DFT results

At the r2SCAN+U level, monoclinic V$_2$MnCdO$_7$ (C2) shows a valence-band separation E$_{v1}$ − E$_{v2}$ within the VBM spin channel of 0.00 eV.